Simulation summary

anatase TiO2 with 1 Nd for Ti and 1 F for O in 16 formula units, lowest arrangement found, stress-free, space group P1 by r2SCAN+rVV10 (remark: not checked against measurements) => ECN of Nd 5.8, maximum atomic displacement of Nd relative to its ideal position 0.05 Å, maximum atomic displacement of O relative to its ideal position 0.51 Å, maximum atomic displacement of F relative to its ideal position 0.78 Å